Computed values

Ga-doped polar orthorhombic ZrO2 (Pca2₁) with Ga on 6.25% of cation sites and charge-compensating vacancies on 1.56% of O sites, (001) film, in-plane biaxial strain +3%, a single quasi-random Zr30Ga2O63 configuration / r²SCAN+rVV10 (remark: the polar phase is strongly distorted) / density: 5.725 g/cm³ / effective polar phonon frequency: 258 cm-1
wurtzite GaN with Dy on 4.17% of the cation sites, stress-free, one quasi-random Ga46Dy2N48 cell / r²SCAN+rVV10 / density: 6.300 g/cm³ / effective polar phonon frequency (perpendicular to c): 547 cm-1 / effective polar phonon frequency (along c): 519 cm-1
Hf0.5Zr0.5O2 (polar orthorhombic, Pca2_1) co-doped with Gd on 6.25% and Ce on 3.12% of cation sites, with charge-compensating vacancies on 1.56% of the O sublattice, stress-free, Zr15Hf14Gd2CeO63 SQS supercell, one configuration / r²SCAN+rVV10 / density: 8.093 g/cm³ / effective polar phonon frequency: 296 cm-1
P21/c HfO2 co-doped with 3.12% Gd and 3.12% Sc on the cation sublattice, charge-compensated by vacancies on 1.56% of O sites, stress-free, Hf30GdScO63 SQS supercell, one configuration / r²SCAN+rVV10 / density: 9.887 g/cm³ / effective polar phonon frequency: 344 cm-1
solid In(OtBu)3(C2H7N) (C2H7N has SMILES CNC), molecular crystal, space group P21/c, 4 formula units per primitive cell, hypothetical packing copied from the Ga analogue, an ordered model of a disordered crystal / rev-vdW-DF2 (remark: the real compound may be bridged, and far less volatile) / density: 1.335 g/cm³ / lattice constant along the unique axis: 12.604 Å
calcium- and silicon-codoped wurtzite Al0.67Sc0.33N, with 8.33% and 8.33% of cation sites occupied, respectively, stress-free, Al24Sc16Si4Ca4N48 SQS supercell, one configuration / r²SCAN+rVV10 / density: 3.355 g/cm³ / effective polar phonon frequency (perpendicular to c): 576 cm-1 / effective polar phonon frequency (along c): 467 cm-1
calcium- and zirconium-codoped wurtzite AlN, with 8.33% and 8.33% of cation sites occupied, respectively, (0001) film, in-plane biaxial strain -1%, a single quasi-random Al40Ca4Zr4N48 configuration / r²SCAN+rVV10 / density: 3.548 g/cm³ / effective polar phonon frequency (perpendicular to c): 622 cm-1 / effective polar phonon frequency (along c): 548 cm-1
Al2Cu (I4/mcm, No. 140), randomly distributed Al vacancies, concentration 18% on the aluminum sublattice, 11.9 per 100 sites overall / PBEsol (remark: the lattice partly rebuilt itself on relaxing; a cell changed shape, which a film might not allow) / density: 4.64 g/cm³ / volume change from the perfect crystal with as many sites (uncertain by 0.5 points or more): -11.2 %
HfO2 (Pca2₁) doped with Ti at 6.25% of the cation sublattice, (001) film, in-plane biaxial strain +2%, a single quasi-random Hf30Ti2O64 configuration / r²SCAN+rVV10 / density: 9.931 g/cm³ / effective polar phonon frequency: 279 cm-1
ZrN (Fm-3m, No. 225), random distribution of Cl on the N sublattice, concentration 12% on the nitrogen sublattice, 5.8 per 100 sites overall / PBEsol / density: 7.18 g/cm³ / volume change from the perfect crystal with as many sites (uncertain by 0.5 points or more): 5.4 %
solid GeBr4, molecular crystal, space group Pa-3, 8 formula units per primitive cell / rev-vdW-DF2 / density: 3.861 g/cm³ / lattice constant: 11.051 Å / lowest optical phonon wavenumber at Γ: 21 cm-1
strontium- and titanium-codoped wurtzite AlN, with 8.33% and 8.33% of cation sites occupied, respectively, stress-free, Al40Sr4Ti4N48 SQS supercell, one configuration / r²SCAN+rVV10 / density: 3.551 g/cm³ / effective polar phonon frequency (perpendicular to c): 601 cm-1 / effective polar phonon frequency (along c): 518 cm-1